Simulation summary

Calculations on the (001) surface of Ni4Al (space group Imma) (11.9 Å film) with r2SCAN meta-GGA (remark: doubtful) yield a work function of 4.3 eV.

Calculations on a (10-11)-oriented film of LaCu2P2 (slab thickness of about 12 Å, indexed in the ordered cell, La atoms nearest the surface replaced with Hf) with HSE06 hybrid DFT yield a work function of 5.2 eV.

Calculations on Ca2RhZn3(10-10) surface (space group P63/mmc) (4.6 Å thick) with DFT-LDA yield a work function of 1.8 eV.

With PBEsol+SOC, we obtain for PrAgPb(10-10) surface (space group P63mc) (8.4 Å thick) (remark: not the ground state) a work function of 4.3 eV.

Calculations on TaRuSi(010) surface (space group P21/m) (7.4 Å thick) with vdW-DF2 yield a work function of 4.8 eV.

With HSE06 hybrid DFT, we obtain for RhCo2(100) surface (space group P4/nmm) (6.5 Å thick) (remark: doubtful) a work function of 4.3 eV.

With DFT (PBEsol), we obtain for beta-tungsten monoboride(100) surface (9.5 Å thick) a work function of 4.8 eV.

With r2SCAN+rVV10, we obtain for the (0001) surface of Mg3Zr4 (space group P63/m) (7.5 Å film) a work function of 4.1 eV.

Calculations on a 2D slab of Zr4TaS10 (space group C2/m) (thickness of 2 layers) with r2SCAN meta-GGA yield a work function of 5.4 eV.

With DFT (PBEsol), we obtain for a (100)-oriented film of Mg2ScSn3 (t_film ≈ 9 Å, surface ∥ parent {110}_tet, Cd replacing the outermost Mg) a work function of 4.2 eV.

Calculations on CaIn2Bi2(0001) surface (space group P63/mmc) (9.2 Å thick) with HISS yield a work function of 4.0 eV.

Calculations on a (010)-oriented film of Ba2Ag2Sn (slab thickness of about 13 Å, indexed in the ordered cell, Ag atoms nearest the surface replaced with Cu) with DFT (PBEsol) yield a work function of 2.8 eV.

Calculations on Sc4Ir3(0001) surface (space group R-3m) (14.6 Å thick) with HSE06 hybrid DFT yield a work function of 2.9 eV.

Calculations on the (110) surface of Rh8Ni (space group I4/mmm) (11.3 Å film) with HSE03 yield a work function of 5.1 eV.

Calculations on the (001) surface of Pb8Te (space group I4/mmm) (7.5 Å film) with HSEsol yield a work function of 3.9 eV.

With r2SCAN meta-GGA, we obtain for ordered Ta0.2Nb0.8Ru(101) surface (space group P4/m) (11.2 Å thick) a work function of 3.8 eV.

Calculations on Pd2NiTe6(10-10) surface (space group P-31m) (6.0 Å thick) with r2SCAN+rVV10 yield a work function of 4.9 eV.

With HISS, we obtain for the (010) surface of LaY5Bi6 (space group C2/m) (20.0 Å film) a work function of 4.0 eV.

Calculations on the (110) surface of Ti6C3O2 (space group C2/m) (4.3 Å film) with DFT (PBEsol) yield a work function of 3.2 eV.

With BEEF-vdW, we obtain for the (100) surface of La3Cu (space group Pnma) (10.5 Å film) a work function of 3.1 eV.

With HSE06 hybrid DFT, we obtain for Nb2V3Fe(10-10) surface (space group P63/mmc) (4.3 Å thick) a work function of 4.1 eV.

With r2SCAN+rVV10, we obtain for Ti2RuNi2Al5(101) surface (space group P4/mmm) (11.4 Å thick) a work function of 4.0 eV.

With DFT (PBEsol), we obtain for Zr4Mn(101) surface (space group I4/m) (8.9 Å thick) a work function of 3.2 eV.

With WC, we obtain for CoPt2Pd(11-20) surface (space group R-3m) (5.4 Å thick) a work function of 5.0 eV.